Ru in Fm-3m, under a constant hydrostatic pressure of 8 GPa, in tension along [100], other stresses relaxed, stress and strain counted from the hydrostatic state | PBEsol (remark: past the first instability in r2SCAN) | true stress in tension at 25% strain 56.8 GPa | true stress in tension at 27.5% strain 56.9 GPa | true stress in tension at 30% strain 56.7 GPa | true stress in tension at 32.5% strain 55.3 GPa